{"compound": "Zr3TiS8", "system": "sheet", "method": "r²SCAN", "ionization energy [eV]": 6.66}